Calculations on CrMn3N (Pmn2_1) with r2SCAN yield a magnetisation of 0.051 T and a spin polarisation at Fermi level of 22 %.

With r2SCAN+rVV10, we obtain for Cs2Ce3S6 (C2/m) a magnetisation of 0.064 T and a spin polarisation at Fermi level of 100 %.

Calculations on MnPtAl (P63/mmc) with r2SCAN yield a magnetisation of 1.05 T and a spin polarisation at Fermi level of -1 %.

Calculations on TaCo3 (I4/mmm) with r2SCAN yield a magnetisation of 0.63 T and a spin polarisation at Fermi level of -60 %.

Calculations on Ba2PuTaO6 (Fm-3m) with r2SCAN yield a magnetisation of 0.37 T.

Calculations on Rb3Cr2Cl7 (I4/mmm) with r2SCAN+U+rVV10 yield a magnetisation of 0.29 T and a spin polarisation at Fermi level of 100 %.

With r2SCAN, we obtain for Ag6UF12 (R-3) a magnetisation of 0.075 T and a spin polarisation at Fermi level of -93 %.

Calculations on Fe2Pt (Pnma) with r2SCAN yield a magnetisation of 1.84 T and a spin polarisation at Fermi level of -50 %.

With r2SCAN, we obtain for V4GeC2Sb (P-6m2) a magnetisation of 0.12 T and a spin polarisation at Fermi level of 14 %.

With r2SCAN, we obtain for Rb3Sc2CrS6 (C2/m) a magnetisation of 0.12 T.

With r2SCAN, we obtain for NaSrAmWO6 (Cm) a magnetisation of 0.52 T.

Calculations on Tl2CuCrSe4 (C2/c) with r2SCAN+rVV10 yield a magnetisation of 0.057 T and a spin polarisation at Fermi level of 100 %.